{"compound": "(Sc, V) co-doped monoclinic HfO2 (P21/c) with 6.25% Sc and 6.25% V on the cation sites", "system": "stress-free, one quasi-random Hf28Sc2V2O64 cell", "method": "DFT-PBEsol", "remark": "not checked against measurements", "energy relative to the polar o-phase (Pca2_1) [meV per formula unit]": -58.0}
{"compound": "reaction Ti(N(CH3)2)4(g) + 7 AlH3(N(CH3)3)(g) → Al3Ti(s) + 4 AlH2(N(CH3)2)(g) + 7 N(CH3)3(g) + 13/2 H2(g)", "method": "ωB97M-V with measured sublimation enthalpies and rev-vdW-DF2's formation energy of the solid", "remark": "this method missed its lab check", "Δ_rH(298 K) [eV]": 1.96}
{"compound": "gaseous RhCl2F", "method": "ωB97M-V//ωB97X-D3(BJ)", "spin multiplicity of the ground state": 3}
{"compound": "monoclinic ZrO2", "space_group": "P21/c", "system": "C on O's site next to Cl on O's site, in its lowest form at each charge", "method": "DD-r²SCAN", "remark": "not checked against measurements", "min eig(P_ij), elastic dipole tensor, q = -1, E_F − E_VBM = 0 (positive for expansion) [eV]": 10.2, "intermediate principal value of the force dipole tensor (elastic dipole, positive for dilation of the crystal) in the -1 charge state, E_F at the valence band top [eV]": 26.8, "largest elastic dipole eigenvalue at charge -1, Fermi energy at the valence-band maximum (positive if the lattice expands) [eV]": 33.8}
{"compound": "the gas-phase protolysis MoBr4 + HN(CH3)2 → Mo(N(CH3)2)Br3 + HBr", "method": "PW6B95-D3(BJ)//ωB97X-D3(BJ)", "remark": "the same calculation in ωB97M-V missed its lab check on transition metals' reaction enthalpies", "H(products) − H(reactants) at 298 K [kJ/mol]": 21.5}
{"compound": "gaseous Si(OtBu)2", "system": "name: bis(tert-butoxo)silicon", "method": "G0W0@ωB97X-D3(BJ)//ωB97X-D3(BJ)", "binding energy of occupied level 13 counted down from the HOMO, degenerate levels counted once [eV]": 15.8, "binding energy of occupied level 14 counted down from the HOMO, degenerate levels counted once [eV]": 16.2, "binding energy of occupied level 15 counted down from the HOMO, degenerate levels counted once [eV]": 16.7, "binding energy of occupied level 16 counted down from the HOMO, degenerate levels counted once [eV]": 18.7, "binding energy of occupied level 17 counted down from the HOMO, degenerate levels counted once [eV]": 19.5}
{"compound": "AlSb (space group F-43m) doped with S to 1.1×10²¹ cm⁻³ (6.25% substitution of Sb)", "system": "periodic array of neutral dopants, at the undoped r2SCAN+rVV10 lattice, no spin-orbit coupling", "method": "TASK on r²SCAN geometries", "remark": "not checked against measurements; dopant states pin the Fermi level, so the carrier count is an estimate", "shift of the lowest majority-spin component of the split CBM relative to the undoped CBM [eV]": -0.290, "spectral weight of the lowest level arising from conduction-band-edge splitting in the majority-spin channel [%]": 51, "doping-induced shift of the second-lowest majority-spin CBM sublevel [eV]": -0.052, "percentage spectral weight of the second-lowest split CBM level, majority-spin channel [%]": 36}
{"compound": "diamond-cubic Ge", "space_group": "Fd-3m", "system": "substitutional Bi atom, charge +1", "method": "PBEsol (partly with r²SCAN force constants) + T-matrix", "remark": "not checked against measurements; the host's gap nearly or wholly closes in this functional", "lowest resonant phonon-scattering frequency, sharp or broad, from the scattering phase shifts [THz]": 1.5}